DFT-r2SCAN run on SrBiO3 (space group P2_1/c), Na_{i} center finished: volume that one added Na atom takes up = 17.1 Å³, change of the cell's net moment with one Na atom added = 0.00 μB
DFT-r2SCAN run on Ba4(CN2)N2 (space group Pnma), Na_{i} center finished: volume that one added Na atom takes up = 59.8 Å³, change of the cell's net moment with one Na atom added = 0.00 μB
DFT-r2SCAN run on RuSi2 (space group Cmce), interstitial Na finished: volume that one added Na atom takes up = 17.1 Å³, change of the cell's net moment with one Na atom added = 0.00 μB
DFT-r2SCAN run on Sr6Cu3N5 (space group P4_2mc), Na_{i} center finished: volume that one added Na atom takes up = 14.0 Å³, change of the cell's net moment with one Na atom added = 0.00 μB